Calculated properties

We ran DFT-r2SCAN on AlRu5Ti4 (P4/mmm) (+1.2% uniaxial deformation along [100]) and found that its unit-cell parameter c is 15.17 Å, its ρ_calc is 8.384 g/cc, its mean NN distance is 2.629 Å, its minimum first-shell distance around Ru is 2.607 Å, its maximum distance from Ru to its first-shell neighbors is 2.701 Å and its mean lateral strain ε_lat is -0.250 %.
We ran DFT-HSE06 on Ge4Ni3PtRh4 (P-43m) (9 GPa) and found that its volume is 14 Å3/atom.
We ran DFT-HSE06 on C15 PuRh2 and found that its net spin moment is 1.6 μ_B/atom.
We ran DFT-r2SCAN on MgMnCu4Zn2 (P4/mmm) and found that its unit cell dimension a is 4.194 Å, its unit-cell parameter c is 6.004 Å, its ρ_calc is 7.299 g/cc and its mean NN distance is 2.565 Å.
We ran DFT-r2SCAN on B2C3Co2LaY2 (I4/mmm) (remark: doubtful: it includes the strain energy of another functional's geometry) and found that its formation energy per atom is -0.3 eV per atom.
When ordered ScBiTe0.5Se0.5 (P4mm) is calculated with DFT-PBEsol (remark: without LO-TO splitting), the highest Γ-point phonon frequency is 231 1/cm.
We ran DFT-HSE06 on PtS3SeSn (Pm) and found that its calculated min. direct gap is 2.032 eV and its median energy of optical transitions is 4.551 eV.
We ran r2SCAN-L on Ga2Mn2S5 (P-3m1) (ferromagnetic) and found that its net spin moment is 1.1 μ_B/atom.
When O9Pb2SnZr3 (P4/mmm) is calculated with DFT-PBEsol (remark: doubtful), the hole eff. mass (directional harmonic avg.) is 0.455 m₀.
We ran DFT-r2SCAN on GeS2 (I-42d) (-1% biaxial strain in the (100) plane) and found that its effective mass of electrons is 0.90 m₀.
When La2NiSnO6 (P4/mmm) (at 4.5 GPa) is calculated with DFT-PBEsol, the DOS near E_F (about ±0.2 eV) is 0.158 states/eV per atom, the spin polarization around the Fermi energy is 11.17 % and the maximum local spin moment is 0.420 Bohr magnetons.
When Cd3S2Se4Zn3 (P3m1) is calculated with DFT-PBEsol, the lowest ω_opt(Γ) (< 0 if imaginary) is 23.02 1/cm.